one Ni atom adsorbed on clean p(2×2)-reconstructed Ge(100) with asymmetric dimers, including any reaction with the surface by HSE06+D3(BJ)//r²SCAN+rVV10 (remark: the same calculation in r2SCAN+rVV10 missed its lab check; an atom lies within the surface; it reacts with the surface, and a lower structure may well be missing) → adatom binding energy Eb, free-atom reference (positive = bound) 3.73 eV
beta-Si3N4, defect pair of a C atom occupying a Si lattice site and a C atom occupying a N lattice site, in its lowest form at each charge by HSE06 (remark: not checked against measurements) → shift of the defect formation energy on -1.5% hydrostatic volume change, q = -1, Fermi level pinned at the valence band maximum -42 meV, shift of the defect formation energy on +1.5% hydrostatic volume change, q = -1, Fermi level pinned at the valence band maximum 31 meV, change in defect formation energy at -2% biaxial strain in the (001) plane for charge state -1, with the Fermi level at the VBM 100 meV, change in defect formation energy at +2% biaxial strain in the (001) plane for charge state -1, with the Fermi level at the VBM -207 meV, ΔE_form (-1% strain, uniaxial stress ∥ [100], q = -1, EF at VBM, most stable orientation) -45 meV, ΔE_form (+1% strain, uniaxial stress ∥ [100], q = -1, EF at VBM, most stable orientation) -80 meV
In-Ga-Zn oxide (amorphous, 1:4:1 metal atomic ratio), O atom (bonded to 2 In, 1 Ga and 1 Zn; 3.67 Å from the defect) at interstitial H (charge +1; as a hydroxyl; nearest metals Ga at 2.3 Å, Ga at 2.4 Å, Ga at 2.7 Å, Ga at 3.0 Å and Ga at 3.0 Å) by r2SCAN (remark: such values missed their lab check; a learned potential made the glass) → ¹⁷O C_Q -2.32 MHz, electric field gradient asymmetry parameter 0.88
Hf(NH2)CpCl adsorbed on Hf/N-terminated HfN(100) by rev-vdW-DF2 → q_ads (Bader) -0.43 e, work function shift on adsorption at 1 adsorbate per 1.03 nm² 0.01 eV, maximum harmonic vibrational wavenumber of the adsorbate 3426 1/cm
substrate-free Hf0.5Zr0.5O2 film 6 cation layers thick, cut parallel to the (101) plane of the tetragonal P42/nmc crystal, indexed on a 3.6 × 3.6 × 5.2 Å cell, Hf and Zr in alternate planes, with 2 H2O taken up on each face, doped with 1 Ge for Hf per 45 Å² cell, dopants in the second cation layer at the face with the higher vacuum level before doping by one-shot HSE06 on r²SCAN+rVV10 orbitals and geometries (remark: the same calculation in r2SCAN+rVV10 missed its lab check) → E(Ge at site) − E(Ge at mid-film), negative if favorable -0.281 eV per Ge
Rh (space group Fm-3m), randomly placed Ti atoms on Rh sites, 2.9 per 100 lattice sites by PBEsol → closest Ti···Ti contact 2.86 Å, shortest Ti–Rh distance 2.57 Å, closest Rh···Rh contact 2.61 Å
the reaction Al(CH3)2(Cp)* → Al(CH3)2* + (Cp)* on Al/Ru-terminated RuAl(110) by RPBE//rev-vdW-DF2 (remark: further bonds break past the saddle) → saddle-point energy with respect to the gaseous reactant -0.63 eV
In-Ga-Zn oxide (amorphous, 1:1:2 metal atomic ratio), Zn atom (bonded to 4 O; 3.19 Å from the defect) at interstitial H (charge -1; as H on metal; nearest metals Ga at 1.7 Å, In at 1.9 Å, Zn at 2.8 Å, Zn at 2.9 Å and Zn at 3.2 Å) by HSE06 on r²SCAN geometries (remark: such values missed their lab check; a learned potential made the glass; usually not the lowest form at this charge) → ⁶⁷Zn NMR quadrupolar coupling parameter C_Q -31.2 MHz
clean GaN(10-10) surface, reaction AlCl3(g) → AlCl2* + Cl* (dissociative adsorption; AlCl2 goes to the N atom and Cl to the Ga atom) at two top atoms that face each other across a trough (bare Ga and bare N), 1.32 nm² cell by transition-state theory on ωB97M-V//r²SCAN+rVV10 (remark: r2SCAN+rVV10 missed its lab check on barriers) → base-10 logarithm of the rate constant (s⁻¹) at 700 °C, with the adsorbed state as the initial state 10.9, base-10 logarithm of the rate constant (s⁻¹) at 900 °C, with the adsorbed state as the initial state 11.1, base-10 logarithm of the rate constant (s⁻¹) at 1100 °C, with the adsorbed state as the initial state 11.3
thermal ALD of CuAl2 on Al-terminated θ-CuAl2(001) from Cu(hfac)(cod), then Al(N(CH3)2)3, then H2, doses: 10 Pa for 2 s then 100 Pa for 10 s then 100 Pa for 10 s, with 5 s purges, cod: 1,5-cyclooctadiene, hfac: hexafluoroacetylacetonate by a mean-field microkinetic model on rev-vdW-DF2 (worse than guessing on published processes) (remark: this model missed its lab check; the precursor already loosens a ligand as it lands; the model has no sink for the precursor's carbon, so any that stays limits growth; saturation is unsure, as dense layers rebuild the surface; no growth of CuAl2, with solid C favoured; that may be false, as this functional puts deposition too far uphill) → net Al GPC at 100 °C 0.00 atoms/nm², net Cu GPC at 100 °C 0.00 atoms/nm², net Al GPC at 200 °C 0.00 atoms/nm², net Cu GPC at 200 °C 0.00 atoms/nm², net Al GPC at 300 °C 0.00 atoms/nm², net Cu GPC at 300 °C 0.0087 atoms/nm²
anatase TiO2(001) after O-to-F exchange of 5.5 O atoms/nm² (2 F per O removed), starting from the clean surface, 1.28 nm² cell by HSE06//r²SCAN+rVV10 (remark: the starting surface has a lower form) → E_HOMO of the slab's top half (vs. vacuum level) -9.89 eV, conduction band edge of the slab's upper half on the absolute (vacuum) scale -5.98 eV
bixbyite In2O3, Se atom occupying an O lattice site, charge +1, spin 1/2, about C1 symmetry, nucleus: In with 6 O at 2.12 to 2.25 Å, 3.51 Å from the atom with the most spin by PBEsol on HSE06 geometries (remark: this charge is never the stable one; the isotropic part lacks core polarization) → isotropic hyperfine coupling constant a_iso for ¹¹⁵In -46.0 MHz, b(¹¹⁵In) (A∥ = a + 2b) -0.97 MHz
a Si vacancy with added H near the interface of pseudomorphic Si0.75Ge0.25 on Si(001), 3.4 Å into the Si from interface 1 by HSE06 (remark: one site in one model; shallow levels aren't counted) → stable charge state at the VBM of Si0.75Ge0.25 0.00 e, stable charge state at the CBM of Si0.75Ge0.25 -1 e
Mg on S's site in free-standing monolayer 2H-MoS2 by HSE06 → ground-state charge for electron chemical potential at midgap 0.00 e, most positive thermodynamically stable charge 1 e, most negative stable charge state -1 e
hydroxylated α-Al2O3(0001) surface with 15.3 bridging OH groups per nm², band of the bend of OH bonded to two Al (mixed with the bend of OH bonded to two Al and Zn; the 4th highest in wavenumber of 4 such; one mode per cell) at the reacting site after the step O-SiMe3* + ZnEt2 → O-ZnEt* + SiMe3Et (earlier: SiMe3(NMe2) binds at O-H and loses NMe2 as HNMe2), 1.4 nm² cell by PBEsol (remark: such values missed their lab check in r2SCAN+rVV10; another conformer than in r2SCAN+rVV10; the product may have lower forms; less sure, as it couples to atoms that were held) → wave number (harmonic) 666 1/cm
Er-doped polar orthorhombic Hf0.5Zr0.5O2 (Pca2₁) with Er on 6.25% of cation sites and charge-compensating vacancies on 1.56% of O sites, clamped to the polar phase's (111) plane at +2% biaxial strain, in its own lowest orientation, one quasi-random Hf15Zr15Er2O63 cell by r²SCAN+rVV10 → volume per cation site 34.58 Å^3, (σxx + σyy)/2 with z along the plane normal, tensile positive 6.4 GPa
glassy GeS2, reaction S-S + HCl → S-Cl + H-S of one molecule with one S-S bond, at one 2.05 Å bond picked for a low transition state, with the attacked S bonded to 1 S and 1 Ge, and the leaving S to 1 S and 1 Ge at an angle of 100° to the bond by r²SCAN on r²SCAN+rVV10 geometries (remark: the same calculation in r2SCAN+rVV10 missed its lab check on reaction energies; a learned potential made the glass; the attacked bond doesn't fully break) → net reaction energy E_rxn (reference: molecule in vacuum and empty glass matrix, negative values favorable) 1.22 eV
the second intermediate in the aqueous cleavage of the Si-N bond of Si(SiH3)2(NH2)-NHSiH3 (a cluster model of silicon-rich nitride) by H3PO4, 3 further explicit waters, etchant at 1 mol/L, associative path; at this point: adduct by B3LYP-D4/C-PCM → Si–N_LG distance (LG: leaving group) 2.079 Å, Si–O distance to the incoming group 1.678 Å, bond angle between the newly attached and departing groups 85 degrees
amorphous In-Ga oxide (In:Ga = 1:5), O atom (bonded to 1 In and 2 Ga; 2.77 Å from the defect) at an O vacancy (charge +2; the missing O was bonded to 3 Ga; nearest metals Ga at 1.6 Å, Ga at 2.0 Å, Ga at 2.1 Å, In at 2.9 Å and Ga at 3.6 Å) by LAK on r²SCAN geometries (remark: such values missed their lab check; a learned potential made the glass) → ¹⁷O C_Q 5.38 MHz
gaseous InCl2(SMe), name: dichloro(methanethiolato)indium by binary-encounter-Bethe (BEB) theory on G0W0 levels//ωB97X-D3(BJ) (remark: not checked against measurements) → Maxwellian-averaged ionization rate coefficient at an electron temperature of 2 eV 4.4e-16 m³/s, Maxwellian-averaged ionization rate coefficient at an electron temperature of 3 eV 3.8e-15 m³/s, Maxwellian-averaged ionization rate coefficient at an electron temperature of 5 eV 2.5e-14 m³/s, Maxwellian-averaged ionization rate coefficient at an electron temperature of 10 eV 1.3e-13 m³/s
monoclinic HfO2, defect pair of an Y atom occupying a Hf lattice site and a Sc atom occupying a Hf lattice site, charge 0, atom: Sc with 7 O at 2.06 to 2.29 Å, part of the defect by r²SCAN ΔSCF (remark: such values missed their lab check, which had only other elements) → Sc 2p BE shift referenced to the scandium-on-hafnium defect with charge -1 0.27 eV, initial-state contribution to the Sc 2p core-level shift relative to substitutional Sc on the Hf site in charge state -1 0.29 eV, final-state screening term in ΔEB(Sc 2p) relative to Sc_Hf(q = -1) -0.02 eV
rutile SnO2, Au atom occupying a Sn lattice site, charge 0, spin 1/2, about C2h symmetry, nucleus: Sn with 6 O at 2.05 to 2.09 Å, 3.71 Å from the atom with the most spin, mean of 4 alike by HSE06 → Voronoi spin population of the atom 0.001 electrons
antipolar orthorhombic (Pbca) Hf0.5Zr0.5O2 co-doped with 3.12 cat.% Si and 3.12 cat.% Ce, stress-free, one quasi-random Hf15Zr15SiCeO64 cell by r²SCAN+rVV10 → volume per cation site 33.31 Å^3
the gas-phase protolysis Ta(CH3O)I4 + CH3OH → Ta(CH3O)2I3 + HI by ωB97M-V//ωB97X-D3(BJ) (remark: this method missed its lab check on transition metals' reaction enthalpies) → ΔH_rxn at 298 K -57.3 kJ/mol, reaction Gibbs energy ΔrG at 100 °C and 1 bar -48.1 kJ/mol, reaction Gibbs energy ΔrG at 200 °C and 1 bar -45.7 kJ/mol, reaction Gibbs energy ΔrG at 300 °C and 1 bar -43.4 kJ/mol, reaction Gibbs energy ΔrG at 400 °C and 1 bar -41.3 kJ/mol